First-principles data

| Compound | Case | Functional | Energy of mixing from HfSnS4 and HfSnSe4 as such sheets [meV/atom] |
|---|---|---|---|
| Hf1 S2 Se2 Sn1 | ultrathin sheet | PET-MAD-S 1.6+D3(BJ) (machine-learned potential) | 1.387 |